DFT results

Within r2SCAN+U shifted to the HSE06 gap, Ba$_{3}$CrTi$_{2}$O$_{9}$ in C2/m, no. 12 is found to have a RI at 589 nm (vibration direction 35° from a) of 2.37, a RI at 589 nm (35° from the c axis) of 2.62 and a refractive index n$_{b}$ at 589 nm of 2.69.
TlDyIn$_{2}$Cl$_{6}$ in R3, no. 146 was studied in r2SCAN+rVV10 (remark: 4f levels left out), where its E$_{hull}$ equals 57 meV/atom, its crystal density equals 4.46 g/cm3 and its spin-orbit-corrected formation energy per atom equals -1.685 eV per atom.
Within r2SCAN+rVV10, PbGd$_{2}$Br$_{2}$ in P$\bar{3}$m1, no. 164 is found to have an electron band mass of 0.35 m₀.
Within r2SCAN, Ca$_{3}$LaIn$_{4}$ in R$\bar{3}$m, no. 166 is found to have a ΔE$_{f}$ of -0.60 eV per atom.
Mn$_{5}$Ge$_{3}$B in P6$_{3}$/mcm, no. 193 was studied in r2SCAN, where its magnetic moment at the Ge site equals -0.17 μB and its magnetic moment at the B site equals -0.28 μB.
CsAgMnCl6 in P312 was studied in r2SCAN+U+rVV10, where its magnetic moment at the Ag site equals -0.53 μB, its magnetic moment at the Mn site equals 4.29 μB and its magnetic moment at the Cl site equals -0.15 μB.
Pr$_{2}$B$_{5}$ in C2/c, no. 15 was studied in r2SCAN, where its stiffness coefficient c$_{11}$ equals 224 GPa, its stiffness coefficient c$_{12}$ equals 28.4 GPa, its stiffness coefficient c$_{13}$ equals 73.7 GPa, its stiffness coefficient c$_{22}$ equals 287 GPa, its stiffness coefficient c$_{23}$ equals 40.7 GPa and its stiffness coefficient c$_{33}$ equals 261 GPa.
Within r2SCAN, MgTa$_{2}$Ir$_{2}$ in P4/mbm, no. 127 is found to have a Fermi-level DOS projected onto Ta 5d orbitals (per eV per Ta atom) of 0.84 and a Fermi-level DOS projected onto Ir 5d orbitals (per eV per Ir atom) of 0.33.
Ta$_{6}$W$_{5}$Al in Immm, no. 71 was studied in r2SCAN, where its DOS at E$_{F}$ with SOC equals 0.64 per eV per atom and its cohesion energy calculated with SO coupling equals 7.35 eV per atom.
triclinic TlCoFe2Br8 in P1 was studied in r2SCAN+U+rVV10, where its E$_{hull}$ equals 80 meV/atom, its crystal density equals 4.65 g/cm3 and its spin-orbit-corrected formation energy per atom equals -0.671 eV per atom.
Within r2SCAN, Nb$_{2}$SbO$_{7}$F in Cmmm, no. 65 is found to have an a-axis electron effective mass of 0.30 m₀, a m$_{e}$* along b of 0.34 m₀ and a m$_{e}$* along c of 0.55 m₀.
Within r2SCAN, BaSrSi$_{2}$ in Amm2, no. 38 is found to have a mean Bader charge on barium atoms of 1.09 e, a mean Bader charge on strontium atoms of 1.30 e and a mean Bader charge on silicon atoms of -1.20 e.